1. Li2AlGaO4 in C2221: DFT-PBE mean atomic volume 11.2 Å3/atom
2. TaW6 in No. 12: DFT-PBE DOS within ~0.2 eV of EF 0.390 states/eV per atom
3. MoSTe in No. 156, atomically thin sheet, N = 4 layers: DFT (LDA) (remark: doubtful) DOS within ~0.2 eV of EF 0.088 states/eV per atom
4. Ga4TeSe3 in No. 156, selenium-site phosphorus (site 2 of 3), 1/12 substitution: PBE+D3(BJ) (remark: doubtful) substitutional energy 1.29 eV
5. InGaSSe, indium-site cadmium in a sheet, 1/9 substitution: DFT-PBEsol (remark: doubtful) workfunction 6.06 eV
6. TiAu2 in No. 139, (110) slab, 7.2 Å thick film: MACE-MPA-0 (machine-learned potential) surface energy γ 1.07 J m⁻²
7. RuCo4Si10 in C2/m, Pd substituting for Co (site 1 of 2), 1 in 8: r²SCAN+rVV10 substitutional energy 0.40 eV
8. TiMoFe2 in P4/mmm, (110) surface, 4.2 Å film: DFT-PBE DOS within ~0.2 eV of EF 1.018 states/eV per atom, spin polarization near the Fermi level 2.00 %, max. atomic spin moment ms 0.706 Bohr magnetons